Simulation summary

Crystal; Case; Theory; Remark; ⁶⁷Zn NMR quadrupolar coupling parameter C_Q [MHz]; EFG asymmetry parameter η
amorphous In-Ga-Zn-O (In:Ga:Zn = 1:3:6); "Zn atom (bonded to 4 O; to 5 O without the defect; 3.96 Å from the defect) at an O vacancy holding two H (charge 0; as two H on metals; the missing O was bonded to 1 In, 1 Ga and 2 Zn; nearest metals Ga at 1.8 Å, Zn at 1.8 Å, Zn at 2.5 Å, In at 2.9 Å and Zn at 3.5 Å)"; r2SCAN; "such values missed their lab check; a learned potential made the glass; includes a lasting rearrangement of the glass"; 19.5; 0.58